First-principles data

PBEsol run on single Co adatom on Mo(110) with Mn in a quarter of its top layer (remark: the added element's arrangement is assumed) finished: adatom–surface-atom exchange energy = 0.560 eV
HSE06 run on bixbyite In2O3, In-site Mo paired with In-site Mg (Mo_In–Mg_In), in its lowest form at each charge (remark: the supercell may bias an open shell's anisotropy; not checked against measurements) finished: hydrostatic strain-induced shift in formation energy for charge state q = +1 at ΔV/V = -1.5%, with EF at the valence band maximum = -131 meV, hydrostatic strain-induced shift in formation energy for charge state q = +1 at ΔV/V = +1.5%, with EF at the valence band maximum = 119 meV, ΔEf at -2% biaxial strain in the (001) plane, lowest-energy defect orientation, q = +1, EF = E_VBM = -193 meV, ΔEf at +2% biaxial strain in the (001) plane, lowest-energy defect orientation, q = +1, EF = E_VBM = 127 meV, strain-induced shift in formation energy for the lowest-energy defect orientation, uniaxial stress along [110], -1% strain, q = +1, EF = E_VBM = -35 meV, strain-induced shift in formation energy for the lowest-energy defect orientation, uniaxial stress along [110], +1% strain, q = +1, EF = E_VBM = 8 meV
r²SCAN-D4//ωB97X-D3(BJ) run on gas-phase dissociative electron attachment e⁻ + As(NH2)(OtBu)2 → As(NH2)(OtBu)⁻ + OtBu (remark: not checked against measurements) finished: thermodynamic threshold (T = 0 K) = 2.31 eV
HSE06 on r²SCAN geometries run on amorphous In-Ga-Zn oxide (In:Ga:Zn = 3:1:1), O atom (bonded to 3 In and 1 Zn; 2.99 Å from the defect) at interstitial H (charge -1; as a hydroxyl; nearest metals Zn at 2.4 Å, Zn at 2.7 Å, In at 2.7 Å, In at 2.9 Å and In at 2.9 Å) (remark: such values missed their lab check; a learned potential made the glass; metals trap two of the electrons, and in HSE06 such forms are almost never as stable as charge +1; includes a lasting rearrangement of the glass) finished: electric quadrupole coupling constant C_Q of the O-17 nucleus = 2.45 MHz